amorphous Sb35Se65 | r2SCAN+rVV10 | average coordination number 2.405 | mean bond length 2.598 Å
Cu2AuSbS4 [I-42m] | HSE06+SOC | thermopower S (undoped, T = 300 K) -368 μV/K | thermopower S (undoped, T = 600 K) -174 μV/K | thermopower S (undoped, T = 900 K) -96 μV/K
Ba3Gd2O7 (barium gadolinium oxide) [#139] | r2SCAN | T_Curie 285 K | spin-wave stiffness 119 meV Å² | exchange stiffness A 2.7 pJ/m
CoAlF5 [Immm] | r2SCAN+U shifted to the HSE06 gap | long-wavelength refractive index 1.43 | ε_inf 2.05 | refractive index n (λ = 589 nm) 1.44 | Δn (long-wavelength limit) 0.014 | birefringence Δn at 589 nm 0.015 | Abbe number V_d 95
LaSbO4 [#14], point defect W_{Sb}, at the chemical potential limit most favorable to the defect | r2SCAN with HSE06 band edges (remark: further charges may be stable) | formation energy in the +1 charge state with the Fermi level at the valence band maximum -2.77 eV | formation energy in the 0 charge state with the Fermi level at the valence band maximum 1.24 eV | formation energy in the -1 charge state with the Fermi level at the valence band maximum 5.15 eV
intermetallic Ba2SrCu [#63] | r2SCAN+rVV10 | V_zz(Ba) 2.49 ×10²¹ V/m² | EFG asymmetry parameter η at the Ba site 0.17 | absolute value of the nuclear quadrupole coupling constant of barium 14.2 MHz | highest zero-field quadrupole resonance frequency of the Ba nuclei 7.13 MHz | V_zz(Sr) 3.41 ×10²¹ V/m² | EFG asymmetry parameter η at the Sr site 0.48
ZrMn4B2 (zirconium manganese boride) [#65] | r2SCAN+SOC | MAE/V 0.13 MJ/m³ | anisotropy energy E_ani 0.017 meV per magnetic atom
intermetallic Ca3La2Pt2 [#12] | r2SCAN | total DOS at the Fermi energy 0.85 per eV per atom | Sommerfeld constant without mass enhancement 13.93 mJ/(mol K²)
Pd2PtSi (palladium platinum silicide) [#69] | r2SCAN | V_zz(Pt) -15.6 ×10²¹ V/m² | EFG asymmetry parameter η at the Pt site 0.85
YAl7N8 (yttrium aluminum nitride) [#8] | r2SCAN (remark: signs depend on the cell's orientation) | clamped-ion electro-optic coefficient r11 -0.01 pm/V
BaRh2Si9 (barium rhodium silicide) [#15], hole carriers | HSE06+SOC | Seebeck coefficient at 900 K and a carrier concentration of 1e+18 cm⁻³ 95 μV/K
Ce(OH)2Cl [P21/m] | HSE06 | theoretical lowest direct bandgap 4.33 eV
Rb5P2Br2 [Cmce] | HSE06 | theoretical bandgap energy 0.72 eV
W3MoSe4S4 [#187], CB electrons | HSE06+SOC | peak relaxation-time-normalized power factor at 300 K 8.7 ×10¹⁰ W/(m K² s) | peak relaxation-time-normalized power factor at 600 K 19 ×10¹⁰ W/(m K² s) | peak relaxation-time-normalized power factor at 900 K 36 ×10¹⁰ W/(m K² s)
SrAl2Sb2O7 [#155], point defect Si_{Al}, at the chemical potential limit most favorable to the defect | r2SCAN with HSE06 band edges | defect formation energy at mid-gap 0.20 eV
intermetallic Ba6IrPt2 [#148] | r2SCAN | absolute value of the nuclear quadrupole coupling constant of iridium 55.8 MHz | highest zero-field quadrupole resonance frequency of the Ir nuclei 27.9 MHz | V_zz(Pt) -5.21 ×10²¹ V/m² | EFG asymmetry parameter η at the Pt site 0.00
Hg(NO3)(OH) [#14], point defect V_{H} | r2SCAN+rVV10 with HSE06 band edges | (1+/0) donor level above the valence band 1.19 eV | donor ionization energy (1+/0) 2.60 eV | acceptor ionization energy (0/1−) 1.48 eV | (0/1−) acceptor level below the conduction band 2.30 eV
intermetallic LaNi2Pt3 [#191] | r2SCAN | V_zz(Pt) -24.6 ×10²¹ V/m² | EFG asymmetry parameter η at the Pt site 0.44
Na4Rh3IrS8 (sodium rhodium iridium sulfide) [#166], 193Ir Mössbauer spectrum | r2SCAN | Ir quadrupole splitting 1.48 mm/s | V_zz(Ir) 9.57 ×10²¹ V/m² | EFG asymmetry parameter η at the Ir site 0.00
Ca2LaNbO6 (calcium lanthanum niobium oxide) [#146], point defect F_{O}, at (0.07, 0.67, 0.28) on the 9b Wyckoff position | r2SCAN with HSE06 band edges (remark: further charges may be stable) | donor ionization energy (1+/0) 0.89 eV
Mg2ZnO3 (magnesium zinc oxide) [#36], substitutional vanadium impurity at the magnesium site | r2SCAN with HSE06 band edges (remark: further charges may be stable) | ZPL (e⁻ capture at q = +2) 2.19 eV | relaxation energy for electron capture in charge state +2 1.12 eV | ⟨ħω⟩ (e⁻ capture, initial q = +2) 80 meV | lower bound on the Huang–Rhys factor S for electron capture in charge state +2 14.0 | classical CC-diagram barrier to nonradiative electron trapping by a defect of charge +2 0.25 eV | luminescence band maximum for radiative capture of an electron by the defect with charge +2 1.06 eV
scheelite-type ScVO4 [I41/a], Cl on O's site, in the growth that favours it most | r2SCAN with HSE06 band edges | formation energy in the +1 charge state with the Fermi level at the valence band maximum -0.74 eV
SrMnGe (strontium manganese germanide) [#129] | r2SCAN | Néel temperature 281 K | mean-field ordering temperature 740 K | bandwidth of spin-wave excitations 86 meV | spin-wave velocity along the fastest direction 24 km s⁻¹ | slowest magnon speed 14 km s⁻¹
Sc3CoSn [P63/mmc] | r2SCAN | V_zz(Sc) -3.94 ×10²¹ V/m² | EFG asymmetry parameter η at the Sc site 0.56 | absolute value of the nuclear quadrupole coupling constant of scandium 21.0 MHz | highest zero-field quadrupole resonance frequency of the Sc nuclei 4.34 MHz | V_zz(Co) -6.66 ×10²¹ V/m² | EFG asymmetry parameter η at the Co site 0.00
CaZrGeO5 [#2], point defect Al_{Ge}, at the chemical potential limit most favorable to the defect | r2SCAN with HSE06 band edges | formation energy in the 0 charge state with the Fermi level at the valence band maximum 2.31 eV | formation energy in the -1 charge state with the Fermi level at the valence band maximum 3.62 eV
NaAuP2 (sodium gold phosphide) [#15] | r2SCAN | V_zz(Au) -71.0 ×10²¹ V/m² | EFG asymmetry parameter η at the Au site 0.11
Cs3AgMn2Br9 (cesium silver manganese bromide) [#164] | r2SCAN | spin-wave stiffness 386 meV Å² | exchange stiffness A 3.0 pJ/m
SrBi2Nb2O9 (strontium bismuth niobium oxide) [#36], point defect V_{O}, 4a site at x = 0, y = 0.3, z = 0.46, growth conditions giving the lowest defect formation energy | r2SCAN with HSE06 band edges (remark: further charges may be stable) | defect formation energy at mid-gap -0.43 eV
intermetallic CrRhPt [#12] | r2SCAN | V_zz(Pt) 8.20 ×10²¹ V/m² | EFG asymmetry parameter η at the Pt site 0.20
La2Ir3Ge (lanthanum iridium germanide) [#166] | r2SCAN | absolute value of the nuclear quadrupole coupling constant of iridium 372 MHz | highest zero-field quadrupole resonance frequency of the Ir nuclei 201 MHz | V_zz(Ge) -0.66 ×10²¹ V/m² | absolute value of the nuclear quadrupole coupling constant of germanium 3.13 MHz | highest zero-field quadrupole resonance frequency of the Ge nuclei 0.521 MHz
intermetallic EuIrIn4 [#51] | r2SCAN | absolute value of the nuclear quadrupole coupling constant of iridium 17.5 MHz | highest zero-field quadrupole resonance frequency of the Ir nuclei 9.04 MHz
intermetallic CaMg2Au4Al [#166] | r2SCAN | lowest plasmon frequency 4.63 eV | above-plasmon transparency window width 0.00 eV